Within PET-OMat-S (machine-learned potential), Au1 Br6 Cs2 Mn1 (I4/mmm, #139) (remark: without LO-TO splitting) is found to have a highest Γ-point phonon frequency of 272 cm^-1.
C2 N3 Nb2 Ti3 (I4/mmm, #139) was studied in DFT (PBEsol) (remark: without LO-TO splitting), where its highest Γ-point phonon frequency equals 659 cm^-1.
Within DFT (PBEsol), Ge1 K2 Mg1 S4 (I-42m, #121) (remark: without LO-TO splitting) is found to have a highest Γ-point phonon frequency of 391 cm^-1.
Rh3 Sc1 Y2 (Cmmm, #65) was studied in DFT (PBEsol) (remark: without LO-TO splitting), where its highest Γ-point phonon frequency equals 238 cm^-1.
Pb5 S3 Se2 (I4/mmm, #139) was studied in MACE-MPA-0 (machine-learned potential) (remark: without LO-TO splitting), where its highest Γ-point phonon frequency equals 239 cm^-1.
FePtPdNi (I-4m2) was studied in PET-OMat-S (machine-learned potential) (remark: without LO-TO splitting), where its highest Γ-point phonon frequency equals 244 cm^-1.
Mn1 Ru1 Sc1 Si2 (I-4m2, #119) was studied in DFT (PBEsol) (remark: without LO-TO splitting), where its highest Γ-point phonon frequency equals 477 cm^-1.
As2 Ga5 P1 Sb2 (I-4m2, #119) was studied in DFT (PBEsol) (remark: without LO-TO splitting), where its highest Γ-point phonon frequency equals 329 cm^-1.
Within DFT (PBEsol), BaSrRu2O6 (I-42m) (remark: without LO-TO splitting) is found to have a highest Γ-point phonon frequency of 644 cm^-1.
Mg1 Pt2 Si2 (C2/m, #12) was studied in DFT (PBEsol) (remark: without LO-TO splitting), where its highest Γ-point phonon frequency equals 431 cm^-1.
In2 Pd1 (Fm-3m, #225) was studied in DFT (PBEsol) (remark: without LO-TO splitting), where its highest Γ-point phonon frequency equals 154 cm^-1.
Within DFT (PBEsol), Ga1 Ir3 Sc2 (P-3m1, #164) (remark: without LO-TO splitting) is found to have a highest Γ-point phonon frequency of 300 cm^-1.
Al2 Mo2 Ti1 (P4/mbm, #127) was studied in DFT (PBEsol) (remark: without LO-TO splitting), where its highest Γ-point phonon frequency equals 501 cm^-1.
S5 Sc6 Si1 (C2/m, #12) was studied in DFT (PBEsol) (remark: without LO-TO splitting), where its highest Γ-point phonon frequency equals 383 cm^-1.
Within EAM (force field), Mo4 Ta1 W3 (Immm, #71) (remark: without LO-TO splitting) is found to have a highest Γ-point phonon frequency of 258 cm^-1.
Within PET-OMAD-S (machine-learned potential), Ru5 Si4 Ta1 (P4/mmm, #123) (remark: without LO-TO splitting) is found to have a highest Γ-point phonon frequency of 443 cm^-1.
Fe5Co4 (I4/mmm) was studied in MACE-MPA-0 (machine-learned potential) (remark: without LO-TO splitting), where its highest Γ-point phonon frequency equals 262 cm^-1.
Within EAM (force field), Cu7 Ni2 (P-31m, #162) (remark: without LO-TO splitting) is found to have a highest Γ-point phonon frequency of 235 cm^-1.
Within DFT (PBEsol), Al2 Cu1 Ni1 (Fm-3m, #225) (remark: without LO-TO splitting) is found to have a highest Γ-point phonon frequency of 318 cm^-1.
Al1 Pt5 (P4/mmm, #123) was studied in MEAM (force field) (remark: without LO-TO splitting), where its highest Γ-point phonon frequency equals 394 cm^-1.
Y2Ni2Cu3 (C2/m) was studied in SevenNet-l3i5 (machine-learned potential) (remark: without LO-TO splitting), where its highest Γ-point phonon frequency equals 201 cm^-1.
Within PET-OMat-S (machine-learned potential), Au1 Ca1 Zn3 (I4mm, #107) (remark: without LO-TO splitting) is found to have a highest Γ-point phonon frequency of 191 cm^-1.
Within MACE-MPA-0 (machine-learned potential), As1 Ge1 Ni1 Zr1 (P4/nmm, #129) (remark: without LO-TO splitting) is found to have a highest Γ-point phonon frequency of 247 cm^-1.
Within DFT (PBEsol), C1 Cr1 N1 Ti1 (P4mm, #99) (remark: without LO-TO splitting) is found to have a highest Γ-point phonon frequency of 692 cm^-1.
Within SevenNet-l3i5 (machine-learned potential), Cu1 Fe5 Ni6 (Cmmm, #65) (remark: without LO-TO splitting) is found to have a highest Γ-point phonon frequency of 288 cm^-1.
Ag3 Ca1 In1 (I4mm, #107) was studied in PET-OMAD-S (machine-learned potential) (remark: without LO-TO splitting), where its highest Γ-point phonon frequency equals 178 cm^-1.
Pd1 Pt2 Sr6 (P-31m, #162) was studied in MACE-MPA-0 (machine-learned potential) (remark: without LO-TO splitting), where its highest Γ-point phonon frequency equals 131 cm^-1.
Within DFT (PBEsol), Co1 Ga1 Ge1 Ru1 (F-43m, #216) (remark: without LO-TO splitting) is found to have a highest Γ-point phonon frequency of 218 cm^-1.
Within DFT (PBEsol), SrCaSb (I4/mmm) (remark: without LO-TO splitting) is found to have a highest Γ-point phonon frequency of 213 cm^-1.
Co2 Sc3 Zn1 (P4/mmm, #123) was studied in MACE-MPA-0 (machine-learned potential) (remark: without LO-TO splitting), where its highest Γ-point phonon frequency equals 244 cm^-1.
chalcopyrite BeGeN2 was studied in PET-OMAD-S (machine-learned potential) (remark: without LO-TO splitting), where its highest Γ-point phonon frequency equals 760 cm^-1.
Al3 Pt1 Rh1 Ru1 (Amm2, #38) was studied in DFT (PBEsol) (remark: without LO-TO splitting), where its highest Γ-point phonon frequency equals 349 cm^-1.